First-principles data

H at an interstitial site in amorphous In-Ga-Zn oxide (In:Ga:Zn = 4:1:1 at. ratio) (number of atoms: 174, sample index: 3) was studied in HISS + transition-state theory with r2SCAN prefactors (remark: a learned potential made the glass; the activation energy is too high, to judge by measurements), where its log10 of the diffusivity's Arrhenius prefactor in cm²/s (charge +1, 100 to 400 °C) equals -2.2.